Compound; System; Method; Remark; Result
amorphous In-Zn oxide (In:Zn = 1:2); "Zn atom (bonded to 4 O; 3.14 Å from the defect) at an O vacancy holding one H (charge +1; as H on metal; the missing O was bonded to 3 Zn; nearest metals Zn at 1.7 Å, Zn at 1.8 Å, Zn at 2.7 Å, Zn at 2.9 Å and Zn at 3.2 Å)"; HSE06 on r2SCAN geometries; "such values missed their lab check; a learned potential made the glass"; C_Q(⁶⁷Zn) 28.2 MHz
amorphous In-Zn-O with In:Zn = 1:5; Zn atom (bonded to 4 O at 1.96 to 2.04 Å) (the lower in coupling of 2 such), defect-free, quenched sample 3; LAK on r2SCAN geometries; "such values missed their lab check; a learned potential made the glass"; C_Q(⁶⁷Zn) -17.5 MHz
amorphous Ga-Zn-O with Ga:Zn = 1:1; Zn atom (bonded to 4 O at 1.95 to 2.01 Å), defect-free, quenched sample 5; r2SCAN with semicore states; "such values missed their lab check; a learned potential made the glass"; C_Q(⁶⁷Zn) 33.8 MHz
amorphous Ga-Zn-O with Ga:Zn = 1:2; "Zn atom (with a share of the trapped electrons; neighbours O at 1.96 and 2.01 Å; nearest metal Zn at 2.45 Å; 1.54 Å from the defect) at an O vacancy with one H 3.9 Å away (charge -1; as H on metal; the missing O was bonded to 1 Ga and 3 Zn; the metals nearest to the vacant site are Zn at 1.5 Å, Zn at 1.6 Å, Zn at 1.8 Å, Zn at 2.0 Å and Zn at 3.3 Å)"; HSE06 on r2SCAN geometries; "such values missed their lab check; a learned potential made the glass; metals trap two of the electrons, and in HSE06 such forms are almost never as stable as charge +1"; "C_Q(⁶⁷Zn) 44.8 MHz; EFG tensor asymmetry 0.30"
amorphous Ga-Zn-O with Ga:Zn = 1:5; Zn atom (bonded to 4 O at 1.94 to 2.03 Å), defect-free, quenched sample 4; LAK on r2SCAN geometries; "such values missed their lab check; a learned potential made the glass"; C_Q(⁶⁷Zn) 18.7 MHz
amorphous In-Ga-Zn oxide (In:Ga:Zn = 1:3:6); Zn atom (bonded to 4 O at 1.92 to 2.07 Å), defect-free, quenched sample 7; LAK on r2SCAN geometries; "such values missed their lab check; a learned potential made the glass"; C_Q(⁶⁷Zn) 25.4 MHz
amorphous In-Zn-O with In:Zn = 1:3; "Zn atom (bonded to 4 O; 3.27 Å from the defect) at interstitial H (charge +1; as a hydroxyl; nearest metals Zn at 2.3 Å, Zn at 2.4 Å, In at 2.6 Å, In at 2.8 Å and In at 2.9 Å)"; LAK on r2SCAN geometries; "such values missed their lab check; a learned potential made the glass"; C_Q(⁶⁷Zn) 13.4 MHz
amorphous In-Zn oxide (In:Zn = 2:1); "Zn atom (bonded to 4 O; to 5 O without the defect; 3.04 Å from the defect) at an O vacancy with one H 3.7 Å away (charge -1; as H on metal; the missing O was bonded to 1 In and 2 Zn; the metals nearest to the vacant site are Zn at 1.7 Å, In at 1.8 Å, Zn at 1.8 Å, Zn at 3.0 Å and In at 3.4 Å)"; LAK on r2SCAN geometries; "such values missed their lab check; a learned potential made the glass; it may ionize in a larger cell; metals trap two of the electrons, and in HSE06 such forms are almost never as stable as charge +1"; C_Q(⁶⁷Zn) -27.9 MHz